r2SCAN with HSE06 band edges + a hydrogenic model with r2SCAN's band mass gives a substitutional erbium impurity at the zinc site (ErZn) in wurtzite ZnO (remark: the host's gap may be too narrow; this method missed its lab check; 4f levels left out) a donor level (+/0) above Ev of 2.51 eV and a donor level (+/0) below Ec of 0.03 eV.
LAK on r2SCAN geometries gives an H atom (neighbours Zn at 1.71 Å (which has 3 O), Zn at 1.78 Å (4 O), Zn at 2.05 Å (4 O); nearest O at 2.52 and 2.60 Å) at interstitial H (charge 0; as H on metal; nearest metals Zn at 1.7 Å, Zn at 1.8 Å, Zn at 2.1 Å, Zn at 3.5 Å and Ga at 3.5 Å) in amorphous In-Ga-Zn oxide (In:Ga:Zn = 2:1:3) (remark: a learned potential made the glass; the structure isn't a minimum in HSE06; this form is never the stable one in HSE06) an isotropic hyperfine constant A_iso of ¹H of 397 MHz, a ¹H hyperfine coupling tensor principal component (smallest in magnitude) of 395 MHz, a principal value of A(¹H) with the second-largest magnitude of 397 MHz and a largest-magnitude eigenvalue of the ¹H hyperfine matrix of 398 MHz.
LAK on r2SCAN geometries predicts that an O atom (bonded to 3 In; 1.34 Å from the defect) at interstitial H (charge -1; as a hydroxyl; nearest metals In at 2.7 Å, In at 2.8 Å, In at 2.8 Å, In at 2.8 Å and In at 2.9 Å) in non-crystalline In-Zn oxide of metal composition In:Zn = 5:1 (remark: such values missed their lab check; a learned potential made the glass; metals trap two of the electrons, and in HSE06 such forms are almost never as stable as charge +1; includes a lasting rearrangement of the glass; the sign means little, as η is near 1) has a nuclear quadrupole coupling constant C_Q of ¹⁷O of -1.22 MHz.
PBEsol predicts that rock-salt SnSb (Fm-3m, No. 225) (r²SCAN geometry) (remark: without dispersion, so weakly bound layers or chains may lie too far apart) has a product of bulk resistivity and electron mean free path, ρ₀λ, for constant mean free path of 8.93 ×10⁻¹⁶ Ω m².
rev-vdW-DF2 gives CCHCHCHC on the (111) surface of iridium a net charge of the adsorbed species by Bader analysis of -0.59 e, an adsorption-induced work function change at a coverage of one adsorbate per 1.03 nm² of -0.83 eV and a top harmonic vibrational frequency of the adsorbed species of 3090 cm⁻¹.
PBE0-D3(BJ) gives the gas-phase reaction W(OiPr)6 + NH3 → W(NH2)(OiPr)5 + iPrOH (remark: not checked against measurements) an enthalpy of reaction at 298 K of 58.5 kJ mol⁻¹ and an entropy of reaction, ΔS_rxn (T = 298 K, P = 1 bar) of 61 J/(mol K).
rev-vdW-DF2//r2SCAN+rVV10 predicts that SiH3(NiPr2) on am-InGaZnO4 with a surface OH concentration of 6.9×10¹⁴ cm⁻² (not dissociated, surface concentration 0.86E14 cm-2) (remark: not checked against measurements; one small patch, and a learned potential made the glass; the surface is metastable, as it has a lower form) has a ΔE_ads (negative means binding) of -0.79 eV.
RPBE//r2SCAN+rVV10 predicts that hexamethyldisilazane adsorbed on clean (100)-oriented TiN surface (1.16 nm² supercell) (remark: not checked against measurements) has an energy change on adsorption of the intact molecule (negative if bound) of 0.81 eV.